Computed values

B5PAs3Sb in R3m, #160, (11-20) facet, film 5.1 angstroms in thickness; PET-OMat-S (machine-learned potential); surface energy σ 1.32 J/m²
BaPd2GeAs in I4/mmm, #139, (100) facet, film 8.8 angstroms in thickness; PET-OMAD-S (machine-learned potential); surface energy σ 0.93 J/m²
YNi4Sn6 in I-42m, #121; PBEsol+DMFT; calculated band gap 0.00 eV
Ca4PtBiO in I4mm, #107, neutral Ca antisite on the Bi site, periodic cell with 35 atoms; BEEF-vdW; density of states N(E) averaged over approximately EF ± 0.4 eV 0.443 states/eV per atom
Ag4Cu5 in P3m1, Mg substituting for Ag (site 2 of 4), 6.25% Mg; mBEEF; density of states N(E) averaged over approximately EF ± 0.4 eV 0.273 states/eV per atom
beta-KSiH3 in Pnma, #62, Ge-on-Si substitution, sublattice concentration 1/8; DFT-r2SCAN; energy of substitution 0.02 eV
TeP2O6F2 in P-3, #147; HSE06+D3; volume per atom 14.6 A^3/atom
MoPd5 in Cmmm, (010) surface, 11.6 Å film; DFT-HSE06; electron work function 4.45 eV
Mg3Y3PdCuAl in P3, #143; optPBE-vdW; density of states N(E) averaged over approximately EF ± 0.4 eV 0.751 states/eV per atom
SrPt2InSb in P2_1/m, #11, (010) facet, film 9.0 angstroms in thickness; HISS+SOC (remark: doubtful: it includes the strain energy of another functional's geometry); surface energy σ 0.84 J/m²
Rb2TeSe2 in Cc, #9, neutral Se antisite on the Te site, 30-atom supercell, referenced to the pure elements; PET-OMat-S (machine-learned potential); defect formation energy 0.11 eV
La2AgSi in P2_1/m, #11, (010) facet, film 6.6 angstroms in thickness; DFT-r2SCAN; density of states N(E) averaged over approximately EF ± 0.2 eV 1.027 states/eV per atom
CaMg2Au2 in I4/mmm, #139, In-on-Mg substitution, sublattice concentration 1/10; DFT-r2SCAN; energy of substitution 0.12 eV
Ca4Sn2N in I4_1/amd, #141, C-on-N substitution, sublattice concentration 1/4; DFT-r2SCAN; energy of substitution 3.10 eV
A15 Nb3Ir, Na-on-Ir substitution, sublattice concentration 1/8; DFT-r2SCAN; energy of substitution 5.82 eV
MgSc4PtCu2 in R-3m, #166, (10-10) facet, film 5.4 angstroms in thickness; HISS; calculated band gap 0.00 eV
GaAlPSb in Pm, #6; DFT-HSE06; calculated largest energy gap near the Fermi level 0.693 eV; calculated occupied-unoccupied gap 0.693 eV
H4Mn2P2SO9 in P1, #1, distant dopant pair; DFT-HSE06 (remark: not the ground state; doubtful: it includes the strain energy of another functional's geometry); pair interaction energy E_int (negative values indicate attraction) 0.311 eV
γ-LiFeO2, (001) facet, film 4.1 angstroms in thickness; rigid-ion Morse (force field); surface energy σ 2.18 J/m²
BaMnCO3F2 in P6_3/m, #176, Sr-on-Ba substitution, sublattice concentration 1/6; DFT-PBEsol; calculated largest energy gap near the Fermi level 2.022 eV; calculated occupied-unoccupied gap 2.022 eV
Sr2Ca6Ir in Fm-3m, #225; DFT-HSE06 (remark: doubtful); density of states N(E) averaged over approximately EF ± 0.2 eV 0.598 states/eV per atom
NbNi4Al5 in P4/mmm, #123, neutral Ni vacancy (site 1 of 2), 40-atom supercell, referenced to the pure elements; MACE-MPA-0 (machine-learned potential); defect formation energy 1.18 eV
SrPd2Zn in C2/m, #12, neutral Sr vacancy (20-fold site), periodic cell with 36 atoms; DFT-HSE06; density of states N(E) averaged over approximately EF ± 0.4 eV 0.260 states/eV per atom
Pt2GeSi in Pmc2_1, #26, neutral Pt vacancy (site 3 of 4), periodic cell with 32 atoms; r2SCAN+SOC; density of states N(E) averaged over approximately EF ± 0.4 eV 0.259 states/eV per atom
Co2Ga2Ge in P-3m1, #164, Tl-on-Ga substitution, sublattice concentration 1/12; HISS; density of states N(E) averaged over approximately EF ± 0.4 eV 0.414 states/eV per atom
Zr5NbC6 in C2/m, neutral C vacancy (site 2 of 2), 36-atom cell, from the pure elements; DFT-PBEsol; defect formation energy 0.93 eV
ScBiO3 in Pnma, (100) surface, 5.8 Å film; DFT (LDA); E_vac − E_CBM 3.41 eV
SrPt3Si2 in P6_3/mmc, #194, neutral Si antisite on the Pt site (12-fold site), periodic cell with 36 atoms; DFT-HSE06 (remark: doubtful); density of states N(E) averaged over approximately EF ± 0.4 eV 0.314 states/eV per atom
ZrPbO4 in I4_1md, #109; DFT-r2SCAN; formation energy from the elements -2.34 eV/atom
Cs2Ti2Te3Se in P1, #1; DFT-r2SCAN; net magnetic moment μ 0.25 μB per atom
CoAu5, (101) thin film, thickness ≈ 11 Å, indexed as {331} in the underlying cubic cell; DFT-r2SCAN; density of states N(E) averaged over approximately EF ± 0.2 eV 0.407 states/eV per atom; spin polarization ratio near the Fermi energy -21.84 %; maximum spin magnetic moment on a single atom 2.164 Bohr magnetons
CaBi2F8, (100) film, about 8 Å thick (on the ordered crystal's own axes), with Br for the outermost F; DFT-r2SCAN; electron work function 4.23 eV